4H-carborundum (10$\bar{1}$0) [P6$_3$mc], 5.4-Å-thick slab passivated with hydrogen by DFT (LDA) → calculated lowest direct band-gap energy E$_{dir}$ 3.100 eV [experiment: bulk SiC (cubic, F-43m): smallest direct gap = 6.0 eV (300 K)]
K$_4$Na$_2$Al$_2$As$_3$P [Cm] by DFT-PBE → mean As–neighbor distance (2 nearest neighbors) 2.561 Å, mean P–neighbor distance (2 nearest neighbors) 2.445 Å
Ga3Al2PAs4 [Cm] by PBE0@PBE → calculated band-gap energy 2.39 eV
ordered GaP$_{0.4}$As$_{0.6}$ (11$\bar{2}$0) [R3m], thickness t = 3.9 Å by DFT-PBEsol → specific surface energy 0.60 J/m2